First-principles data

CuBiO$_{2}$ in #12, (010) face, 9.0-Å-thick slab by HSE06 => theoretical energy band gap 2.02 eV
SrV3O8 in C2/m, (110) surface, 4.7 Å film by r2SCAN => theoretical energy band gap 0.86 eV
SnMoS$_{3}$Se in #12 by HISS => theoretical energy band gap 0.00 eV
NbFeGe in Pnma by PBEsol+DMFT => theoretical energy band gap 0.00 eV